Compound & Case & Theory & Remark & Reaction energy of the ligand's uptake [eV] \\
\hline
HfF4(100) & reaction Hf(NH2)3* + F* + NH3(g) → Hf(NH2)4* + HF(g) at a top Hf atom (originally bonded to 6 F), 1.52 nm² cell & HSE06-D3(BJ)//r2SCAN+rVV10 & not checked against measurements & 1.12 \\
surface-fluorinated monoclinic HfO₂(1̄11) (F coverage: 18.3 atoms/nm²) & reaction Hf(HCOO)2* + F* + HCOOH(g) → Hf(HCOO)3* + HF(g) at a top Hf atom (originally bonded to 6 F; already out on the surface, 6.3 Å from its lattice site), in a rebuilt form of the surface, 1.31 nm² cell & rev-vdW-DF2//r2SCAN+rVV10 & not checked against measurements; includes a rearrangement of the surface; the surface has many rebuilt forms, and lower ones may exist; the surface is metastable, as it has a lower form & 0.10 \\
six-coordinate site of α-AlF₃(011̄2) & reaction Al* + F* + CH3COOH(g) → Al(CH3COO)* + HF(g) at a top Al atom (originally bonded to 6 F), 1.92 nm² cell & ωB97M-V//r2SCAN+rVV10 & not checked against measurements & -1.28 \\